Simulation summary

GGA-PBEsol run on Sb₄STe₅, neutral V_Sb (next to 2 S and 4 Te) in a sheet, 40-atom simulation cell, with respect to the elemental phases finished: defect formation enthalpy ΔHf = 1.55 eV
r²SCAN run on Ti5O in C2/c, neutral O interstitial, 36-atom cell, Ti-rich finished: defect formation enthalpy ΔHf = 0.33 eV
BLYP run on BaPbCl₄ in P4/mmm, neutral V_Cl, 24-atom simulation cell, with respect to the elemental phases (remark: doubtful) finished: defect formation enthalpy ΔHf = 3.82 eV
HSE run on Zr2Sn in I4/mcm, neutral Sn vacancy, 24-atom cell, Zr-rich (remark: doubtful: it includes the strain energy of another functional's geometry) finished: defect formation enthalpy ΔHf = 1.56 eV
GGA-PBEsol run on KSr₂InBr₆ in R3, neutral K_Sr (site 2 of 2), 30-atom simulation cell, with respect to the elemental phases finished: defect formation enthalpy ΔHf = 2.55 eV
MACE-MPA-0 (machine-learned potential) run on Sn2Ge2SeTe3 in R3m, neutral Se vacancy, 32-atom cell, from the pure elements finished: defect formation enthalpy ΔHf = 1.63 eV
r2SCAN+SOC run on Rh₃Bi₂S₂ in R-3m, neutral V_Rh, 28-atom simulation cell, with respect to the elemental phases finished: defect formation enthalpy ΔHf = 0.12 eV
r2SCAN+D4 run on Au5Ag2Zn5 in C2/m, neutral Zn-on-Au antisite (next to 2 Ag, 3 Au and 7 Zn), 36-atom cell, from the pure elements finished: defect formation enthalpy ΔHf = 0.36 eV